Calculated properties

Within rev-vdW-DF2, the band of the Si-O stretch of O bonded to Mo and Si (mixed with the Mo-O stretch of O bonded to Mo and Si; one mode per cell) at the reacting site after the step O-MoCl4* + H2S → O-MoCl3(SH)* + HCl (earlier: MoCl5 binds at O-H and loses Cl as HCl) on hydroxylated α-cristobalite SiO$_2$(101) (single silanols, 4.9 OH/nm²) (1.6 nm² per periodic cell) (remark: such values missed their lab check in r2SCAN+rVV10; the product may have lower forms) is found to have a harmonic wavenumber of 922 cm-1.